Computed values

When Hg1 Na2 Se4 Sn1 (space group I4̄) is calculated with hybrid DFT (HSE06), the calculated Eg is 1.99 eV.